{"compound": "Ag3PSe4", "space_group": "Pmn21", "system": "Ni substituting for Ag (site 2 of 2), 1 in 12", "method": "HSE", "calculated largest spacing between adjacent energy levels near the Fermi level [eV]": 1.377, "calculated HOMO-LUMO energy gap ΔE_HL [eV]": 1.377, "M_tot per cell [Bohr magnetons]": 1, "largest atomic spin magnetic moment [Bohr magnetons]": 0.920}
{"compound": "Sc5Pd2Au", "space_group": "I4/mcm, No. 140", "system": "neutral V_Sc (12-fold site), 32-atom host supercell", "method": "GGA-PBEsol", "average DOS within approximately ±0.4 eV of the Fermi level [states/eV per atom]": 1.155}